Calculated properties

We ran r²SCAN+rVV10 with HSE06 band edges on Immm V3B4(001) on Pm-3m BaSnO3(110), coincidence cell 3 (remark: this method failed a lab check: a barrier's change between two metals on one substrate) and found that its Schottky barrier height for electrons is -0.753 eV and its Schottky barrier height for holes is 3.34 eV. When P2_1/m ZrTe3(001) on Imma Zn2SnO4(001) [spinel (100)] is calculated with r²SCAN+rVV10 with HSE06 band edges (remark: this method failed a lab check: a barrier's change between two metals on one substrate), the Schottky barrier height for electrons is 1.32 eV and the Schottky barrier height for holes is 1.50 eV. We ran r²SCAN+rVV10 with HSE06 band edges on monolayer GeS on VN(100) (remark: this method failed a lab check: a barrier's change between two contacts, against spectra) and found that its Schottky barrier height for electrons is 0.412 eV and its Schottky barrier height for holes is 1.99 eV. We ran r²SCAN+rVV10 with HSE06 band edges on P-31c Ti3O(0001) on F-43m GaSb(111)A (remark: this method failed a lab check: a barrier's change between two metals on one substrate) and found that its Schottky barrier height for electrons is 0.370 eV and its Schottky barrier height for holes is 0.244 eV.